wurtzite GaN in P63mc, interstitial Fe; HSE06 hybrid DFT; distance from the Fe atom to its nearest neighbour, N (charge +3) 1.92 Å; distance from the Fe atom to its nearest neighbour, N (charge +2) 1.92 Å; distance from the Fe atom to its nearest neighbour, N (charge +1) 2.08 Å
Ta3N5 in Cmcm, Fe on Ta's site, on the 4c site with 6 N neighbours at a mean 2.08 Å; DD-RSH-CAM; distance from the Fe atom to its nearest neighbour, N (charge +4) 1.96 Å; displacement of the Fe atom from the lattice site (charge +4) 0.39 Å; distance from the Fe atom to its nearest neighbour, N (charge +3) 2.03 Å; displacement of the Fe atom from the lattice site (charge +3) 0.31 Å; distance from the Fe atom to its nearest neighbour, N (charge -2) 2.02 Å; displacement of the Fe atom from the lattice site (charge -2) 0.07 Å
alpha-Si3N4 in P31c, Fe on Si's site, on the 6c site with 4 N neighbours at a mean 1.74 Å; HSE06 hybrid DFT; distance from the Fe atom to its nearest neighbour, N (charge +1) 1.76 Å; displacement of the Fe atom from the lattice site (charge +1) 0.09 Å; distance from the Fe atom to its nearest neighbour, N (charge 0) 1.83 Å; displacement of the Fe atom from the lattice site (charge 0) 0.06 Å; distance from the Fe atom to its nearest neighbour, N (charge -1) 1.88 Å; displacement of the Fe atom from the lattice site (charge -1) 0.06 Å